Calculated properties

| compound | symmetry | functional | remark | top zone-centre optical mode [cm-1] |
|---|---|---|---|---|
| Ga4N2AsSb | Pmm2, orthorhombic | PBEsol | without LO-TO splitting | 606 |